{"formula": "NiRhAl2", "sg": "P3m1", "xc": "SevenNet-l3i5 (machine-learned potential)", "cell volume per atom [Å³/atom]": 14.4}
{"formula": "Rh2ZrHfSb2", "sg": "R3m, no. 160", "xc": "DFT (LDA)", "E_form [eV per atom]": -1.01}
{"formula": "W5NbTa2", "sg": "Pmm2, no. 25", "xc": "DFT-PBEsol", "bulk modulus K [GPa]": 268}
{"formula": "SnIn2Br2I2", "sg": "C2/m, no. 12", "xc": "DFT-PBEsol", "minimum optical phonon frequency ω_min at the Γ point (imaginary modes negative) [cm⁻¹]": 28.38}